{"formula": "CrBiSe₃", "sg": "P2₁/m", "xc": "r2SCAN+rVV10", "E_f [eV per atom]": -0.58}
{"formula": "C₁₆H₃₆Ag₂N₈O₈", "sg": "P1̄", "xc": "r2SCAN+rVV10 shifted to the HSE06 gap", "long-wavelength index of refraction": 1.64, "high-frequency dielectric constant": 2.69, "index of refraction n for 589 nm light": 1.66, "birefringence Δn at long wavelengths": 0.060, "birefringence Δn at 589 nm": 0.064, "Abbe number": 57}
{"formula": "PtRh₂Ti₃", "sg": "Cmmm", "xc": "DFT (r2SCAN)", "mean atoms-in-molecules (AIM) basin volume for Ti [Å3]": 9.7, "mean atoms-in-molecules (AIM) basin volume for Rh [Å3]": 19.4, "mean atoms-in-molecules (AIM) basin volume for Pt [Å3]": 21.8}
{"formula": "SnInSr₂", "sg": "P4/mmm", "xc": "DFT (r2SCAN)", "spectral width of the indefinite-permittivity range [eV]": 0.00, "mean interband ε″ (800–2500 nm)": 27}
{"formula": "MgCu₂SiTe₄", "sg": "I4̄2m", "xc": "r2SCAN+rVV10", "abs(C_Q) for Mg [MHz]": 3.11, "highest-frequency Mg NQR line [MHz]": 0.934, "Si-site V_zz [×10²¹ V/m²]": 0.045, "EFG asymmetry parameter η at the Si site": 0.00, "Te-site V_zz [×10²¹ V/m²]": 42.4, "EFG asymmetry parameter η at the Te site": 0.02}
{"formula": "Ag₂GeSbS₄", "sg": "Pmn2₁", "xc": "DFT (r2SCAN)", "occupied Sb 5s band centre relative to E_F [eV]": -9.07, "5p-projected electron count per Sb site in the occupied bands": 2.6, "occupied Sb 5p band centre relative to E_F [eV]": -3.83, "3p-projected electron count per S site in the occupied bands": 4.7, "occupied S 3p band centre relative to E_F [eV]": -4.25}
{"formula": "SnInAgMg", "sg": "Cm", "xc": "DFT (r2SCAN)", "Ag 4d partial density of states at the Fermi level per eV per Ag atom": 0.047, "In 5s partial density of states at the Fermi level per eV per In atom": 0.098, "In 5p partial density of states at the Fermi level per eV per In atom": 0.43, "Sn 5s partial density of states at the Fermi level per eV per Sn atom": 0.071, "Sn 5p partial density of states at the Fermi level per eV per Sn atom": 0.33}
{"formula": "PrNdO2Br2", "sg": "P4mm", "xc": "hybrid DFT (HSE06)", "remark": "4f levels left out", "calculated band gap E_g [eV]": 5.56}
{"formula": "Sc₂Y₇La", "sg": "Immm", "xc": "DFT (r2SCAN)", "remark": "metallic, and in good metals electrons carry most of the heat", "Pugh's ductility index (B/G)": 1.53, "longitudinal sound velocity [km s⁻¹]": 4.00, "v_t [km s⁻¹]": 2.36, "mean sound velocity v_m [km s⁻¹]": 2.62, "Θ_D [K]": 245, "minimum phonon thermal conductivity [W m-1 K-1]": 0.48}
{"formula": "LaCo2Al9", "sg": "I41/amd", "xc": "DFT (r2SCAN)", "volume per atom [Å³ per atom]": 15.9}
{"formula": "NH₄H₂PO₂", "sg": "Cmme", "xc": "r2SCAN+rVV10", "E_f [eV per atom]": -0.86, "experimental value": "formation enthalpy -180 kcal/mol, or -0.7806 eV/atom (298 K)"}
{"formula": "La2PdAg2", "sg": "Amm2", "xc": "DFT (r2SCAN)", "La 5d partial density of states at the Fermi level per eV per La atom": 0.93, "La 4f partial density of states at the Fermi level per eV per La atom": 0.096, "Pd 4d partial density of states at the Fermi level per eV per Pd atom": 0.11, "Ag 4d partial density of states at the Fermi level per eV per Ag atom": 0.045}
{"formula": "AlWVTi", "sg": "F4̄3m", "xc": "DFT (r2SCAN)", "g(E_F) [per eV per atom]": 0.29}
{"formula": "SrH₄P₂O₆", "sg": "P1̄", "xc": "r2SCAN+rVV10", "electron effective mass at 19° from the normal to the ac plane [m_e]": 1.7, "conduction-band effective mass along the [101] axis [m_e]": 3.0, "m_e* at 26° from [101̄] [m_e]": 3.6}
{"formula": "AlInSr", "sg": "Ima2", "xc": "DFT (r2SCAN)", "unscreened intraband plasma energy [eV]": 2.62, "minimum principal-axis bare plasma energy ħω_p,min [eV]": 2.15, "energy of the lowest plasmon mode [eV]": 11.45, "solar absorptance α_s (opaque) [%]": 42, "light transmittance τ_v of a 10 nm layer [%]": 14, "spectral width of the indefinite-permittivity range [eV]": 0.00}
{"formula": "Rb2YBiS4", "sg": "P2/m", "xc": "r2SCAN+rVV10", "elastic tensor component C44 [GPa]": 29.4, "elastic tensor component C55 [GPa]": 29.7, "elastic tensor component C66 [GPa]": 31.8, "elastic tensor component C15 [GPa]": -12.2, "elastic tensor component C25 [GPa]": 12.6, "elastic tensor component C35 [GPa]": 0.2}